Simulation summary

SiI3N(CH3)2 on Si-terminated h-MoSi2(10-11); rev-vdW-DF2; intramolecular C–N bond length of the adsorbed species: 1.46 Å; intramolecular N–Si bond length of the adsorbed species: 1.71 Å; r_max(Si–I), adsorbate-internal bonds: 2.48 Å